Q: What does MGGAC give for the (110) surface of CrPt5 (P4/mmm) (7.7 Å film)?
A: The vacuum work function is 5.2 eV.